SrLaTiN3 (#15), neutral point defect V_N, N-rich chemical potentials / r²SCAN / ΔEf: 4.0 eV
gallium(II) oxide (#61), neutral point defect V_Ga, Ga-rich chemical potentials / r²SCAN / ΔEf: 5.7 eV
TmHfN2 (R-3m), neutral N vacancy, N-rich / r²SCAN / ΔEf: 4.6 eV
KDySiO4 (#62), neutral point defect V_O, O-rich chemical potentials / r²SCAN / ΔEf: 6.2 eV
ScTaRu2 (#225), neutral point defect V_Ta, Ta-rich chemical potentials / r²SCAN / ΔEf: 3.8 eV
Li11Mg2Ga5Al6O24 (#12), neutral point defect V_Ga, Ga-rich chemical potentials / r²SCAN / ΔEf: 9.3 eV
Hf2TaC3 (#12), neutral point defect V_C, C-rich chemical potentials / r²SCAN / ΔEf: 1.3 eV
2H-WSe2 (P63/mmc), neutral W vacancy, W-rich / r2SCAN+rVV10 / ΔEf: 5.5 eV
Hf2O(AsO4)2 (#64), neutral point defect V_O, O-rich chemical potentials / r²SCAN / ΔEf: 2.3 eV
NiWO4 (P2/c), neutral O vacancy, O-rich / r2SCAN+U / ΔEf: 5.3 eV
Cd2TeO5 (#15), neutral point defect V_O, O-rich chemical potentials / r²SCAN / ΔEf: 1.9 eV
MgFeIr2 (#225), neutral point defect V_Ir, Ir-rich chemical potentials / r²SCAN / ΔEf: 1.6 eV
NaCu3Mn4O12 (#204), neutral point defect V_O, O-rich chemical potentials / r²SCAN / ΔEf: 2.3 eV
Bi6IrO12 (#148), neutral point defect V_O, O-rich chemical potentials / r²SCAN / ΔEf: 1.8 eV
α-europium(III) molybdate, neutral point defect V_O, O-rich chemical potentials / r²SCAN / ΔEf: -0.7 eV
ordered Ca4Mg0.5Cd1.5As2Te3 (#6), neutral point defect V_Te, Te-rich chemical potentials / r2SCAN+rVV10 / ΔEf: 4.5 eV
Zr4CN (#109), neutral point defect V_N, N-rich chemical potentials / r²SCAN / ΔEf: 4.7 eV
Ba7CuAl17Se32 (#1), neutral point defect V_Al, Al-rich chemical potentials / r²SCAN / ΔEf: 0.3 eV
SrZn2(AsO4)2 (#14), neutral point defect V_O, O-rich chemical potentials / r²SCAN / ΔEf: 2.6 eV